First-principles data

| Crystal | Space group | Case | Theory | Remark | Result |
|---|---|---|---|---|---|
| rhombohedral ordered BaS₀.₂₅Se₀.₇₅ | R3̄m | neutral Va_Ba center (next to 3 S and 3 Se), 32-atom cell, chemical potentials of the pure elements | AM05 | doubtful: it includes the strain energy of another functional's geometry | E_f 6.85 eV |
| Pd2Pt8Ag | C2/m | - | PET-OMat-S (machine-learned potential) | - | B0 214 GPa |
| rhombohedral ClHSc | R3̄m | W_Sc center, 1 out of 8 | HSE12s | - | mean density of states in a window of roughly ±0.4 eV centred on EF 0.217 states/eV per atom |
| Mn3Rh | Pm-3m | (111) surface, 8.2 Å film | r2SCAN | - | E_vac − EF 5.01 eV |